Computed values

Calculations on the transition state for O diffusion into Ni/Si-terminated NiSi(010) (b<a<c, 1.7 O/nm², connecting the ground-state surface site and the ground-state site at depth ≤ 2.15 Å) with rev-vdW-DF2 (remark: a whole plane shifted sideways, so it may depend on the slab's size) yield a height of the oxygen atom over the uppermost atoms of the pristine surface of -1.86 Å, a nearest O–Si separation of 1.71 Å, a nearest O–Ni separation of 1.95 Å and a Bader effective charge of O of -1.56 e.
With rev-vdW-DF2, we obtain for atomic O on the Rh(100) surface (the most weakly bound atom of an adsorbed layer of 5.2 O atoms/nm² (3 per cell), with the others left on the surface, most stable site) a height of the oxygen atom over the uppermost atoms of the pristine surface of 1.33 Å, a nearest O–Rh separation of 1.88 Å, a nearest-neighbor O–O distance between this atom and the rest of the layer of 2.94 Å and a Bader effective charge of O of -0.67 e.